Simulation summary

1. a single Rh adatom at an A step (with a square microfacet) of Ru(0001): transition-state theory on PBEsol (remark: the same calculation in r2SCAN+rVV10 missed its lab check on barriers; the prefactor is assumed, and may be tenfold off) interlayer mass-transport rate per path, exchange mechanism, downward, at 25 °C 2.1 s⁻¹, interlayer mass-transport rate per path, exchange mechanism, downward, at 100 °C 590 s⁻¹, interlayer mass-transport rate per path, exchange mechanism, downward, at 250 °C 370000 s⁻¹, interlayer mass-transport rate per path, exchange mechanism, downward, at 400 °C 1.3e+07 s⁻¹
2. stepped Cu(100) surface with a single Au adatom at a close-packed step: transition-state theory on r2SCAN+rVV10 (remark: this method missed its lab check on barriers; the prefactor is assumed, and may be tenfold off) interlayer mass-transport rate per path, exchange mechanism, downward, at 25 °C 1.7 s⁻¹, interlayer mass-transport rate per path, exchange mechanism, downward, at 100 °C 460 s⁻¹, interlayer mass-transport rate per path, exchange mechanism, downward, at 250 °C 270000 s⁻¹, interlayer mass-transport rate per path, exchange mechanism, downward, at 400 °C 9.2e+06 s⁻¹
3. stepped Ir(100) surface with a single Mo adatom at a close-packed step: transition-state theory on r2SCAN+rVV10 (remark: this method missed its lab check on barriers; the prefactor is assumed, and may be tenfold off) interlayer mass-transport rate per path, exchange mechanism, downward, at 25 °C 6.9e-07 s⁻¹, interlayer mass-transport rate per path, exchange mechanism, downward, at 100 °C 0.0040 s⁻¹, interlayer mass-transport rate per path, exchange mechanism, downward, at 250 °C 79 s⁻¹, interlayer mass-transport rate per path, exchange mechanism, downward, at 400 °C 19000 s⁻¹
4. lone rhodium adatom at an A step on Rh(111) whose edge has bismuth in every second site: transition-state theory on r2SCAN+rVV10 with PBEsol's prefactor (remark: this method missed its lab check on barriers; the adatom is metastable, as it's lower once it enters or rearranges the surface; the slab's magnetism may be an artefact; the added element's arrangement is assumed; the prefactor is assumed, and may be tenfold off) interlayer mass-transport rate per path, exchange mechanism, downward, at 25 °C 33000 s⁻¹, interlayer mass-transport rate per path, exchange mechanism, downward, at 100 °C 1.2e+06 s⁻¹, interlayer mass-transport rate per path, exchange mechanism, downward, at 250 °C 7.1e+07 s⁻¹, interlayer mass-transport rate per path, exchange mechanism, downward, at 400 °C 6.8e+08 s⁻¹